DFT results

| Crystal | System | Method | Remark | log10 uptake rate ratio (bare Si to SiOCH) at 400 °C | log10 uptake rate ratio (bare Si to SiOCH) at 500 °C |
|---|---|---|---|---|---|
| bare Si(100), with buckled dimers (p(2×2)) versus methylated amorphous SiO2 (a model of SiOCH), with 2.8 Si-CH3 and 1.4 OH per nm² | initial uptake of Ge2H6 with no inhibitor, precursor at 10 Pa | transition-state theory on rev-vdW-DF2//r2SCAN+rVV10 (no better than guessing on published processes) | this method missed its lab check on sticking probabilities; first steps on ideal surfaces, not a film's selectivity; one patch of a glass that a learned potential made; the slab may have a lower form; this approach missed its lab check on selectivity | 14.7 | 12.2 |